LuCuZnAs2 (P3m1) by WC => calculated E_g 0.00 eV
Ti2Al (P63/mmc), (10-10) surface plane, slab thickness = 11.7 Å by HSE06 => calculated E_g 0.00 eV